{"formula": "gas-phase dissociation IrCp(CO)(py)⁻ → Ir(CO)(py) + Cp⁻", "case": "py: pyridine", "xc": "ωB97M-V//ωB97X-D3(BJ)", "remark": "not checked against measurements", "0 K dissociation energy [eV]": 1.76}
{"formula": "amorphous SiO2 with 4.1 OH per nm²", "case": "reaction O-H* + butanal → O-(butanal·H)*, 1.45 nm² cell, gas at 10 Pa", "xc": "transition-state theory on ωB97M-V//r2SCAN+rVV10", "remark": "r2SCAN+rVV10 missed its lab check on sticking probabilities; one patch of a glass that a learned potential made; the product can fall back, so it assumes a further step that takes 1 s; the slab has a lower form", "log10 of the net rate per site in s⁻¹ at 150 °C, ignoring competing reactions": -7.2, "log10 of the net rate per site in s⁻¹ at 250 °C, ignoring competing reactions": -8.6, "log10 of the net rate per site in s⁻¹ at 350 °C, ignoring competing reactions": -9.5, "log10 of the net rate per site in s⁻¹ at 450 °C, ignoring competing reactions": -10.2}